DFT results

H-terminated Si(111) with one H per top-layer Si atom, etch step (*Si)SiCl3 + Cl2(g) → *SiCl + SiCl4(g) (Cl2 breaking the last Si-Si back bond), 1.15 nm² supercell
functional: rev-vdW-DF2//r²SCAN+rVV10
remark: r2SCAN+rVV10 missed its lab check on barriers; a lower path may exist
barrier height measured from the adsorbed state: 1.02 eV
energy of the transition state relative to the isolated reactants: 0.74 eV
E_TS − E_products(ads): 3.90 eV
overall energy barrier, desorption included (largest energy rise from any state to any later state): 1.02 eV

bare (0001) surface of α-Al2O3, etch step CHF3(g) → CF2 (near the surface, with no covalent bond to it) + F (on 1 Al) + H (on 1 O) (CHF3 breaking its C-F bond), 1.37 nm² supercell
functional: r²SCAN+rVV10
remark: not checked against measurements
barrier height measured from the adsorbed state: 0.61 eV
energy of the transition state relative to the isolated reactants: -0.23 eV
E_b,rev: 0.03 eV

fluorinated rutile SnO2(110), with 9.3 F per nm², ligand transfer F* + AlCl(CH3)2 → CH3* + AlFCl(CH3), which hands CH3 to a top Sn atom (originally bonded to 5 O and 1 F), 1.29 nm² cell
functional: RPBE//r²SCAN+rVV10
remark: r2SCAN+rVV10 missed its lab check on barriers; a barrierless path may exist; a higher saddle may lie on the way; a lower path may exist; its electronic state is in doubt; much of the barrier may be the way back from a partly reacted state; other bonds change too; sensitive to the slab's thickness; the path was followed in a higher electronic state
activation energy from the initial state: 2.39 eV

amorphous SiO2 with 4.1 × 10¹⁴ F atoms/cm², etch step (*O)SiF3 + H2O(g) → *OH + SiF3(OH)(g) (H2O breaking the last Si-O back bond; once the site has reacted with 1 HF), four-coordinate Si site, Si-F = 1.56/1.57/1.57 Å and Si-O = 1.61 Å in the initial state, 1.61 Å bond dissociates, 1.45 nm² periodic cell
functional: rev-vdW-DF2//r²SCAN+rVV10
remark: r2SCAN+rVV10 missed its lab check on barriers; one patch of a glass that a learned potential made; one site of one small amorphous model; the surface is metastable, as it has a lower form
barrier height ΔE‡ above the adsorbed pre-reaction complex: 0.86 eV
E(TS) − E(separated reactants): 0.59 eV
transition-state energy relative to the adsorbed products: 1.11 eV
overall activation energy (maximum energy rise from any state to any later state, desorption included): 0.86 eV

clean GaSb(110) surface, reaction Bi (adatom) + Sb (top layer) → Bi (top layer) + Sb (adatom) (an adatom's exchange into the top layer), 1.58 nm² supercell
functional: rev-vdW-DF2//r²SCAN+rVV10
remark: not checked against measurements
activation energy barrier (E_a): 0.81 eV
energy barrier of the reverse step: 0.60 eV

otherwise clean Si(001)-2×1, with one Ge atom in the nearest like top site that isn't bonded to the site, reaction SiH2Cl* → SiHCl* + H* (decomposition of an adsorbed fragment; the group's H moves to a surface Si atom that is three or more bonds from its site, and its Si atom bonds to a surface Ge atom that is two bonds from its site) at the two atoms of one dimer (Si-SiH2Cl and Si-Cl), 2.36 nm² cell
functional: r²SCAN+rVV10
remark: this method missed its lab check on barriers; a bare dimer is flat rather than buckled in some state; a spin crossing wasn't calculated; a structure isn't fully relaxed
activation energy barrier (E_a): 0.86 eV
energy barrier of the reverse step: 1.37 eV

bare monoclinic ZrO2(-111), etch step *ZrF + HF(g) → *ZrF-F + H (on 1 O) (HF splitting its H-F bond; once the site has reacted with 1 HF), 1.33 nm² cell
functional: RPBE//r²SCAN+rVV10
remark: not checked against measurements; a higher saddle may lie on the way; the saddle covers only a later part of the step
activation energy from the initial state: 0.16 eV
energy of the transition state relative to the isolated reactants: -0.81 eV
overall activation barrier (maximum energy increase from any state to a subsequent one): 0.19 eV

Ge(100) (2×1) reconstructed surface with every dimer atom capped by one H, reaction Ge-H* + SiH3Cl → Ge-SiH2Cl* + H2, surface cell area 1.28 nm²
functional: optB88-vdW//r²SCAN+rVV10
remark: r2SCAN+rVV10 missed its lab check on barriers
barrier height measured from the adsorbed state: 1.93 eV
apparent barrier (transition state vs. separated reactants): 1.59 eV